[GGA-PBEsol] RuRh2Pt in P4/mmm: single-crystal elastic constant C13 = 209.3 GPa, single-crystal elastic constant C33 = 478.4 GPa, single-crystal elastic constant C44 = 180.8 GPa, direction-averaged Drude plasma frequency = 7.739 eV, ab-plane unscreened plasma frequency = 8.198 eV, ħω_p,c = 6.728 eV
[GGA-PBEsol] trigonal Bi2Sr2Ba in P-3m1: single-crystal elastic constant C13 = 22.14 GPa, single-crystal elastic constant C33 = 23.70 GPa, single-crystal elastic constant C44 = 19.01 GPa, Voigt-Reuss-Hill Poisson ratio ν_VRH = 0.290, longitudinal wave velocity of the polycrystalline aggregate = 2.700 km/s, transverse sound velocity vt of the polycrystalline aggregate = 1.468 km/s
[optPBE-vdW] tetragonal ordered Cs1.5Rb0.5S in P-4m2: single-crystal elastic constant C13 = 9.55 GPa, single-crystal elastic constant C33 = 26.96 GPa, single-crystal elastic constant C44 = 4.25 GPa, Voigt-Reuss-Hill Poisson ratio ν_VRH = 0.334, longitudinal wave velocity of the polycrystalline aggregate = 2.592 km/s, transverse sound velocity vt of the polycrystalline aggregate = 1.294 km/s
[GGA-PBEsol] hexagonal Sc2TeSeH2 in P-6m2: single-crystal elastic constant C13 = 46.06 GPa, single-crystal elastic constant C33 = 189.7 GPa, single-crystal elastic constant C44 = 80.47 GPa, Voigt-Reuss-Hill Poisson ratio ν_VRH = 0.187, longitudinal wave velocity of the polycrystalline aggregate = 5.801 km/s, transverse sound velocity vt of the polycrystalline aggregate = 3.600 km/s